Crystal, Symmetry, Case, Functional, Remark, Result
tausonite (strontium titanate), -, tantalum at an interstitial site, DD-RSH-CAM, a lower state may be missing; an unsure finite-size correction; a charge may not be stable; this method missed its lab check on levels, no-phonon line energy for hole trapping by the defect in charge state +4 3.84 eV; Franck–Condon shift for hole capture at charge +4 1.30 eV; mean energy of the phonons coupled to hole capture by a centre of charge +4 83 meV; lower bound on the electron–phonon coupling strength (Huang–Rhys S) for hole capture at defect charge +4 15.6; classical nonradiative hole-trapping barrier (defect charge +4 before capture) 1.25 eV; photoluminescence peak energy for radiative recombination of a valence-band hole with the defect in charge state +4 2.55 eV
"a free-standing (100) film of 6 cation layers cut from cubic (fluorite, Fm-3m) CeO2", -, with 2 H2O taken up on each face per 29 Å² cell, one-shot HSE06 on r²SCAN+rVV10 orbitals and geometries, not checked against measurements, "energy relative to the bulk cubic (fluorite, Fm-3m) phase and free H2O at 0 K 11.2 meV per cation"
anatase TiO2(001) ALD starting surface with 4.7 terminal hydroxyls (OH) per nm², -, "reaction OH* + EtSH → SEt* + H2O (surface group's replacement), A = 1.28 nm² per surface cell", r²SCAN+rVV10, -, "ZPE correction to the activation barrier, relative to the adsorbed state -0.08 eV; ΔZPE of the transition state relative to the separated reactants -0.02 eV; zero-point energy correction to the adsorption energy before reaction 0.06 eV; difference in zero-point energy between the separated products and the separated reactants (products minus reactants) 0.02 eV"
an O vacancy near the interface of amorphous Al2O3 on amorphous SiO2, -, "4.7 Å into the amorphous SiO2 from interface 1, at a site bonded to 2 Si", TASK, one site in one model; the same calculation in HSE06 missed its lab check, thermodynamic transition level ε(+2/0) relative to the valence band maximum of amorphous Al2O3 1.42 eV
amorphous SiO2 film surface with an areal OH density of 4.1/nm², -, "reaction WF6 → WF5* + F* (opening one of the surface's Si-O bonds), A = 1.45 nm² per cell", ωB97M-V//r²SCAN+rVV10, r2SCAN+rVV10 missed its lab check on barriers; one patch of a glass that a learned potential made; the slab has a lower form, "activation energy from the adsorbed state 0.88 eV; transition-state level, with the zero of energy at the separated reactants 0.33 eV"
magnesium aluminate spinel, "Fd-3m, #227", nitrogen substituting for oxygen, G0W0@r²SCAN + r²SCAN relaxation energies, the host's gap may be too narrow; not converged with the cell's size; not checked against measurements, (0/-) level relative to the valence band maximum 3.57 eV
interstitial N at the metastable form of the coincidence interface of Si-terminated NiSi2(111) with O-terminated α-quartz SiO2(0001), -, "most stable site, solute coverage 1 atom per 0.88 nm², 7:4 coincidence cell, 19.1° rotation, SiO2 strained 2.4% and 2.4%", r2SCAN, "an idealized interface, with no sites tried inside the SiO2; the partner has distorted; the clean interface may be only metastable", distance from the N solute to the nearest Si atom 1.72 Å; Bader charge on the N solute atom -2.36 e; site volume of the N solute from Voronoi tessellation 12.3 Å^3
bare Ta(110), -, "ordered monolayer of the phosphonic acid C10H6F17O3P (R-PO(OH)2 → RPO3H* + ½ H2, R = 1H,1H,2H,2H-perfluorodecyl), 2.61 molecules per nm², 1 per cell", BEEF-vdW on rev-vdW-DF2 geometries, not checked against measurements, energy change per molecule on reaction of the gas with the uncoated surface (negative if energy is released) -3.40 eV; φ (uncoated substrate) 5.01 eV
Zr impurity replacing Hf at the 180° DW on (100) in the polar o-phase (Pca2_1) of Hf0.5Zr0.5O2, -, "with the tetragonal pattern reversed and the polar layers in register, cations ordered in planes that alternate along c, charge 0, defect at (0, 0, 0) of the non-polar parent's cell, one defect per 51 Å² of wall, wall moving with oxygen crossing the cation plane", HSE06 on r²SCAN+rVV10 geometries, not checked against measurements, "Eb (wall step through the defect, easier direction) 0.064 eV; activation energy of the single wall step that crosses the defect, taken in the harder direction 0.083 eV; overall migration barrier of the domain wall past the defect in the easier direction 0.134 eV; highest overall energy barrier for domain-wall motion past the defect in the harder direction 0.139 eV; pristine-wall migration barrier for the same area of wall 0.106 eV"
an isolated pair of neutral Ca and Y atoms, -, "lowest electronic state found, relative to the separate atoms", scalar-relativistic Hartree-Fock, not checked against measurements, interatomic potential at 0.6 Å 820.0 eV; interatomic potential at 0.7 Å 513.7 eV; interatomic potential at 0.8 Å 330.5 eV; interatomic potential at 0.9 Å 214.9 eV; interatomic potential at 1 Å 143.4 eV; interatomic potential at 1.1 Å 97.67 eV
polar Pca2₁ HfO2 with cation-site fractions of 3.12% Lu and 3.12% Nb, -, "zero external stress, random alloy modelled by one Hf30LuNbO64 SQS", r²SCAN+rVV10, -, "cell volume per cation 33.15 Å^3; average anion off-centring along the polar direction, relative to the fluorite sites 0.287 Å"
amorphous indium zinc oxide with an atomic In:Zn ratio of 1:3, -, "O atom (bonded to 1 In and 3 Zn; 2.46 Å from the defect) at interstitial H (charge +1; as a hydroxyl; nearest metals Zn at 2.4 Å, Zn at 2.4 Å, Zn at 2.5 Å, Zn at 2.9 Å and Zn at 2.9 Å)", r2SCAN, "not checked against measurements; a learned potential made the glass; without the cell's charged background, about 0.2 eV higher per unit of positive charge; with the core hole its sign may differ", "initial-state oxygen 1s core-electron binding energy minus its mean value in the film without defects 0.03 eV; O 1s BE shift (initial state only, same atom, defective minus pristine) 0.27 eV"
gas-phase oxidative addition IrCp(CO) + SiH4 → IrH(SiH3)Cp(CO), -, -, ωB97X-D3(BJ), -, entropy of reaction at 298 K and 1 bar -156.5 J/(mol K); vibrational zero-point term in ΔrH 11.4 kJ mol⁻¹
single gas-phase pair of neutral Cu and Hf atoms, -, "lowest state identified, spin-unrestricted SCF", scalar-relativistic LDA, unlike r2SCAN's, Nα − Nβ at R = 0.4 Å 1; Nα − Nβ at R = 0.45 Å 1
perovskite SrHfO3 with 2 Sr replaced by Ba in a supercell of 8 formula units, -, "1 SQS cell, unstressed, sp. gr. P21/m, apc ≤ bpc ≤ cpc", LDA, the same calculation in r2SCAN+rVV10 missed its lab check, "soft-mode frequency (E ∥ a) 129 cm⁻¹; soft TO mode frequency for E ∥ b 124 cm⁻¹; frequency of the c-polarised soft phonon 202 cm⁻¹; ratio of the soft-mode dielectric strength to the ionic permittivity along a 0.19; soft-mode fraction of the ionic dielectric tensor component ε_ion,bb 0.16; Δε_soft/ε_ion along c 0.23"
a-InGaZnO4 (cooling rate 270 K/ps), -, metal atom (of those within 4 Å) whose 1s level changes most at interstitial H (charge +1), HSE06 ΔSCF on r²SCAN geometries, not checked against measurements; a learned potential made the glass; some sites include a lasting rearrangement of the glass, 1-standard-deviation spread of the Ga 2p XPS chemical shift over the 12 sites at which that atom is gallium 0.23 eV; 1-standard-deviation spread of the In 3d XPS chemical shift over the 8 sites at which that atom is indium 0.28 eV; 1-standard-deviation spread of the Zn 2p XPS chemical shift over the 12 sites at which that atom is zinc 0.31 eV